Simulation summary

hydroxylated (0001) surface of α-Al2O3 with a bridging OH density of 15.3 nm⁻², C atom (in C12H29N3Ta; bonded to 3 H and C; one of 7 alike) of the adsorbed product of the step O-H* + Ta(NtBu)(NEt2)3 → O-Ta(NtBu)(NEt2)2* + HNEt2, at a coverage of 0.73/nm²
functional: r2SCAN+rVV10
remark: the product may have lower forms
bond length d(C-H): 1.09 Å
bond distance R(C–C): 1.52 Å
height relative to the topmost heavy atom of the surface before adsorption: 4.4 Å